Simulation summary

## Si(100)-(2×1), with one OH and one H on each dimer, and every OH on the same side of the row versus amorphous SiO2 with 4.1 OH per nm², initial uptake of (cyclopentadienyl)tris(dimethylamido)hafnium with no inhibitor, precursor at 10 Pa
transition-state theory on rev-vdW-DF2//r2SCAN+rVV10 (no better than guessing on published processes) results
remark: this method missed its lab check on sticking probabilities; first steps on ideal surfaces, not a film's selectivity; one patch of a glass that a learned potential made; the slab has a lower form; this approach missed its lab check on selectivity
log10 of the adsorption rate ratio hydroxylated Si/SiO2 at 150 °C: 0.0
log10 of the adsorption rate ratio hydroxylated Si/SiO2 at 250 °C: 0.0
log10 of the adsorption rate ratio hydroxylated Si/SiO2 at 350 °C: -0.3